Calculated properties

r2SCAN run on CuCoY₂ (Amm2) (remark: metallic, and in good metals electrons carry most of the heat) finished: bulk over shear modulus = 2.72, longitudinal sound speed = 4.11 km/s, transverse sound speed = 2.04 km/s, mean sound speed = 2.29 km/s, Debye temperature = 247 K, minimum lattice thermal conductivity = 0.60 W/(m K)
r2SCAN run on Cd₃Zr₅ (P4/mmm) finished: unscreened plasma energy of free electrons = 3.75 eV, least unscreened plasma energy over polarisations = 2.30 eV, lowest plasmon = 13.08 eV, plasmonic quality −ε1/ε2 at 633 nm = 0.13, sunlight absorbed by an opaque piece = 41 %, daylight through a 10 nm film = 25 %
r2SCAN run on Ba3Ho2OsO9 (P-3m1) finished: volume = 15.2 Å³/atom
r2SCAN run on Y2IrPt3Ge4 (P-4m2) (remark: metallic, and in good metals electrons carry most of the heat) finished: bulk over shear modulus = 3.21, longitudinal sound speed = 4.39 km/s, transverse sound speed = 2.06 km/s, mean sound speed = 2.32 km/s, Debye temperature = 263 K, minimum lattice thermal conductivity = 0.69 W/(m K)
r2SCAN+rVV10 run on Ag₃LaSe₃ (R3̄) finished: electron density of states mass = 0.20 m_e, effective density of conduction states at 300 K = 2.3e+18 per cm³, distance to the next conduction band = 1.21 eV, hole mass = 0.80 m_e, hole density of states mass = 1.5 m_e, effective density of valence states at 300 K = 4.7e+19 per cm³
r2SCAN run on BaPd2SnS4 (I-42m) finished: theoretical band gap with spin-orbit coupling = 0.00 eV
r2SCAN run on Zn₂Au₄Ca₃ (C2/m) finished: states at the Fermi level = 0.47 per eV per atom
r2SCAN run on VNpPaO₆ (P3̄1c) finished: volume = 13.7 Å³/atom
r2SCAN+rVV10 shifted to the HSE06 gap run on C₅H₆AgClN₄O₆ (P1̄) finished: refractive index at long wavelengths = 1.74, electronic permittivity = 3.04, refractive index at 589 nm = 1.78, birefringence at long wavelengths = 0.356, birefringence at 589 nm = 0.392, Abbe number = 31
HSE06 run on MnLiFr₂H₆ (P3̄m1) finished: theoretical band gap = 2.76 eV
r2SCAN+rVV10 run on In₅Te₆ (C2/m) finished: mean interband ε2 from 800 to 2500 nm = 12
r2SCAN+rVV10 run on CdZnSn2As4 (I-4) finished: electron density of states mass = 0.018 m_e, effective density of conduction states at 300 K = 5.8e+16 per cm³, distance to the next conduction band = 1.30 eV, hole mass = 0.41 m_e, hole density of states mass = 1.4 m_e, effective density of valence states at 300 K = 3.9e+19 per cm³